{"formula": "C4N2H12Br", "sg": "P2_1/c", "xc": "DFT-PBEsol", "compression modulus [GPa]": 10}
{"formula": "Heusler Co2MnGa", "case": "Pb dopant on a Ga site (Pb_Ga), 1/8 substitution", "xc": "DFT-r2SCAN", "a-axis lattice constant [Å]": 5.731, "doped-site bond distance d_avg, averaged over the 8 nearest neighbours [Å]": 2.573, "ΔV_atom/V_atom [%]": 2.869}